compound	symmetry	system	theory	remark	result
Zn6SSe2Te3	No. 8	neutral sulfur antisite on the tellurium site (site 2 of 3), periodic cell with 24 atoms	r2SCANh	-	theoretical maximum bandgap in the neighbourhood of the Fermi energy 1.560 eV; theoretical HOMO-LUMO gap 1.560 eV
Fe2Pd3Au	No. 123	-	EAM (force field)	-	arithmetic mean of the Voigt and Reuss shear moduli 44.29 GPa; VRH Young's modulus 122.3 GPa; c11 257.1 GPa; c12 123.0 GPa; c13 159.2 GPa; c33 169.8 GPa
YSc4N5(100) slab	No. 87	thickness t = 14.4 Å	HSE06	-	theoretical smallest valence-to-conduction band gap at the same k-point 1.655 eV
InGa6P3As4	R3m	Ge substituting for Ga (site 1 of 6), 1 in 18	PBEsol	doubtful: it relaxed to a cell whose proportions differ from the given one's by over 8%	theoretical HOMO-LUMO gap 0.000 eV
chalcopyrite silver indium sulfide	No. 122	lutetium atom occupying a silver lattice site, 25% Lu doping	PBEsol	-	a 5.935 Å; cell length c 11.51 Å; average nearest-neighbor distance at the 4-coordinate dopant site 2.522 Å; relative change in mean atomic volume 6.212 %
hexagonal gadolinium indate	-	cadmium atom occupying an indium lattice site, 1/6 substitution	PBEsol	-	total spin moment ms of the cell 41 μ_B; maximum atom-resolved spin moment 6.856 μ_B
NaLuO2(10-10) slab	No. 166	thickness t = 9.5 Å	HSE06	-	theoretical bandgap energy 1.51 eV
NaBa3RuO6	No. 167	cesium atom occupying a barium lattice site, 1/12 substitution	r2SCAN	not the ground state	theoretical maximum bandgap in the neighbourhood of the Fermi energy 1.063 eV; theoretical HOMO-LUMO gap 0.000 eV
YNi4Ga2Al(10-10) slab	No. 166	thickness t = 3.5 Å	HISS	-	work function 3.50 eV
MgNi2Si2	-	(100) slab, with a thickness of about 11 Å, orientation given in the ordered crystal's own axes	PBEsol	-	DOS within ~0.2 eV of EF 0.456 states/eV per atom
Au2SnBi(100) slab	No. 59	thickness t = 4.4 Å	r2SCAN	-	work function 4.16 eV
La3CuN3	No. 123	-	r2SCAN	-	a 3.772 Å; cell length c 8.723 Å
Bi2Ge3O9	No. 176	-	rVV10	-	enthalpy of formation -1.62 eV per atom
W2Mo9(100) slab	No. 12	thickness t = 9.6 Å	SevenNet-l3i5 (machine-learned potential)	-	surface formation energy 3.32 J/m²
Pd3In2Sb	-	(110) slab, ≈12-Å-thick layer with the outermost In substituted by Ga, indices in the ordered crystal's lattice basis	HSE06	-	work function 4.49 eV
VRuCoGa	No. 99	neutral vacancy on the ruthenium sublattice, periodic cell with 32 atoms	SOGGA11	-	DOS within ~0.4 eV of EF 0.919 states/eV per atom; spin polarization near the Fermi level 15.20 %; total spin moment ms of the cell 5.584 μ_B; maximum atom-resolved spin moment 0.551 μ_B
BaLa5Sb6(010) slab	No. 12	thickness t = 20.8 Å	HSE06	doubtful: the cells may differ in a second way, such as a distortion that only some of them made, so their differences needn't come from the stated change	work function 3.46 eV
AlBiS2	P2/c	-	PET-OMat-S (machine-learned potential)	without LO-TO splitting	ω_max(Γ) 403 cm-1
Hf2Si	I4/mcm	Cr substituting for Hf, 1 in 16	r2SCAN	-	a 6.477 Å; cell length c 5.159 Å; average nearest-neighbor distance at the 15-coordinate dopant site 3.104 Å; relative change in mean atomic volume -2.325 %
ordered Ta1.75Nb0.25C	No. 156	neutral vacancy on the tantalum sublattice (site 2 of 7), 48-atom simulation cell, with respect to the elemental phases	HSE06	doubtful: it includes the strain energy of another functional's geometry	E_f 5.87 eV
Ga3B2NP4	No. 160	-	PBEsol	-	lowest zone-centre optic mode frequency (negative when imaginary) 67.77 cm-1
KMnCl3	P21/m	(001) surface, 8.0 Å film	HISS	not the ground state	ionization potential 7.55 eV
Na3Ba3As2Bi	No. 189	-	PET-OMat-S (machine-learned potential)	-	atomic volume 33.0 Å3/atom
IrIn3(110) slab	No. 62	thickness t = 5.5 Å	vdW-DF-C09	-	work function 4.23 eV
HfTiGa2	P4/mmm	-	r2SCAN	-	DOS within ~0.4 eV of EF 0.613 states/eV per atom
Ti2NbSi6(001) slab	No. 21	thickness t = 13.1 Å	r2SCAN	-	surface formation energy 2.07 J/m²
HfZr3Se6Te2	No. 156	neutral vacancy on the selenium sublattice (site 2 of 6), periodic cell with 36 atoms	r2SCAN+D3(BJ)	-	mean outward NN displacement Δr around the defect 0.329 Å; maximum host-atom displacement 0.340 Å
Ti3Au4Al	I4/mmm	(100) surface, 6.6 Å film	r2SCAN	-	theoretical bandgap energy 0.00 eV
MgZn5S5Se	No. 8	neutral vacancy on the zinc sublattice (site 1 of 5), periodic cell with 36 atoms	r2SCAN	-	mean outward NN displacement Δr around the defect -0.049 Å; maximum host-atom displacement 0.121 Å
Pd4NiAl5(110) slab	No. 123	thickness t = 6.3 Å	BEEF-vdW	-	DOS within ~0.2 eV of EF 0.424 states/eV per atom
NiSn4Sb5	No. 69	-	PET-OMat-S (machine-learned potential)	-	atomic volume 27.3 Å3/atom
Sr2Pd4CuGe3	No. 21	gold atom occupying a palladium lattice site (site 2 of 3), 1/12 substitution	r2SCAN	-	DOS within ~0.4 eV of EF 0.485 states/eV per atom